HgAl2Po4 (I-4) | r²SCAN+rVV10 | electron mass (in the ab plane) 0.058 m_e | electron mass (along c) 0.16 m_e